Calculated properties

[r2SCAN] amorphous In-Ga-Zn oxide (In:Ga:Zn = 2:1:3), Zn atom (bonded to 4 O; 3.80 Å from the defect) at interstitial H (charge -1; as H on metal; nearest metals Zn at 1.6 Å, In at 1.9 Å, Zn at 2.4 Å, Zn at 2.5 Å and Ga at 2.9 Å) (remark: such values missed their lab check; a learned potential made the glass; usually not the lowest form at this charge): ⁶⁷Zn C_Q = -18.9 MHz, asymmetry parameter of the nuclear quadrupole interaction = 0.58
[B2GP-PLYP-D3(BJ)//ωB97X-D3(BJ)] gas-phase dissociative ionization e⁻ + Ti(NMe2)4 → Ti(NMe2)3 + NMe2⁺ (rearranged) + 2 e⁻ (remark: not checked against measurements): thermochemical threshold at 0 K = 9.37 eV
[LAK on r²SCAN geometries] amorphous In-Ga-Zn oxide (In:Ga:Zn = 1:1:4), O atom (bonded to 1 Ga and 2 Zn at 1.86 to 1.95 Å), defect-free, quenched sample 5 (remark: such values missed their lab check; a learned potential made the glass): ¹⁷O quadrupolar coupling constant C_Q = 5.33 MHz
[ωB97X-D3(BJ)] gaseous RhH(SiHCl2)(EtCp) (remark: a species has a lower, rearranged form): μ = 2.92 D
[optB88-vdW//rev-vdW-DF2] AlH(CH₃)₂* → AlH(CH₃)* + CH₃* on Br-precovered (8.6 nm⁻²) Al/Sc-terminated Al₃Sc(111), 1.16 nm² surface supercell (remark: the same calculation in rev-vdW-DF2 missed its lab check on clean surfaces' barriers; no saddle, and the path may rise further): maximum energy along the proposed reaction path, relative to the adsorbed reactant = 1.80 eV, E_max of the proposed path vs. gas-phase reactant = 0.92 eV
[r²SCAN+rVV10] Br-terminated Ge(111) with one Br per top-layer Ge atom, etch step (*Ge)3GeBr + H2O(g) → (*Ge)3Ge(OH) + HBr(g) (H2O replacing Br), surface unit cell of 1.25 nm²: r(Ge-O) at the TS, bond formed = 1.89 Å, r(Br-H) at the TS, bond formed = 1.78 Å, oxygen-hydrogen distance in the transition-state geometry, for the bond that breaks = 1.08 Å, germanium-bromine distance in the transition-state geometry, for the bond that breaks = 3.31 Å, minimum possible magnitude of the TS imaginary frequency = 34 1/cm
[LC-ωPBE-D3(BJ)/SMD//B3LYP-D4] aqueous-phase rupture of the Si–O linkage by H2O in hafnium silicate modeled as the cluster SiF₃-OHf(OH)₃, 3 additional explicit water molecules, pure water, associative pathway, not the lowest one found (remark: this method missed its lab check; the metal has fewer neighbors than in many solids, so may react far more easily than its film; the metal may hold too few waters; forms with a further bridge, which can be much lower, were left out): Gibbs free energy of activation ΔG‡ at 25 °C for the greatest climb from the reactants or any previously reached minimum = 52.5 kJ mol⁻¹
[HSE06 (partly with r²SCAN force constants) + T-matrix and Boltzmann transport] wurtzite zinc oxide (No. 186), Mn dopant on a Zn site (Mn_Zn), 1 × 10^20 defects per cm^3, each with charge +1 and 4 unpaired electrons, no scattering by free carriers, mean over crystal directions (remark: the same calculation in r2SCAN missed its lab check on dopants that give free carriers; the defect's scattering is probably a little low; leaves out scattering by the defect's spin or reorientation; from a small supercell, whose images affect the defect strongly): κ_L at 200 K = 56.6 W/mK, κ_L at 400 K = 28.6 W/mK, κ_L at 600 K = 18.6 W/mK